Simulation summary

Task: estimate the r2SCAN result for monoclinic ordered Ti0.75Hf0.25O2 in Pm, No. 6.
Answer: ⟨d⟩ from the Hf site to its 5 NNs 2.003 Å